{"formula": "NbPdSi (001) surface", "sg": "#62", "case": "15.0 Å film", "xc": "LDA", "N(E) within ~0.2 eV of EF [states/eV per atom]": 0.696}